DFT results

We ran DFT-r2SCAN on Na₂MgPdH₆ [P4/mmm] and found that its real part of the dielectric constant at a wavelength of 633 nm is -1.7 and its ε2 at 633 nm is 0.96. When pyrochlore Eu₂Ru₂O₇ is calculated with DFT-r2SCAN, the bulk elastic modulus is 181 GPa. When HfCoAs₂ [P4/nmm] is calculated with DFT-r2SCAN, the ε″ (interband, 3 eV) is 15 and the ε″ (interband, 5 eV) is 9.2. When KIn2Br3 [I4/mmm] is calculated with r2SCAN+rVV10 shifted to the HSE06 gap, the long-wavelength refractive index is 2.20, the clamped-ion dielectric permittivity ε(∞) is 4.83, the index of refraction n for 589 nm light is 2.50, the long-wavelength birefringence is 0.095, the Δn at 589 nm is 0.254 and the optical absorption edge at 1 μm⁻¹ (direct transitions only) is 2.19 eV. When MoNi₃Pt₃ [P6₃/m] is calculated with DFT-r2SCAN, the cell volume per atom is 13.3 A^3/atom. We ran r2SCAN+U on FeRh₂O₆ [P3̄1m] and found that its ωp is 1.65 eV, its RMS Fermi velocity is 1.71 ×10⁵ m/s, its λ × ρ0 is 32.6 ×10⁻¹⁶ Ω m², its plasma frequency along the direction where it is lowest is 1.60 eV, its largest principal value of ωp is 1.75 eV and its figure of merit ρλ along the optimal transport axis is 29.8 ×10⁻¹⁶ Ω m². We ran r2SCAN + SOC on Li₅AuO₄ [C2/m] and found that its valence-band spin splitting is 0.00 meV, its valence-band spin-splitting coefficient α is 0.00 eV Å, its spin-splitting energy ΔE (CB) is 0.00 meV and its linear spin-splitting coefficient of the conduction band is 0.00 eV Å. We ran DFT-r2SCAN on ScCr₂HfS₆ [R3] and found that its product of resistivity and electron mean free path along the least favourable axis is 67.8 ×10⁻¹⁶ Ω m² and its current spin polarization is 100 %.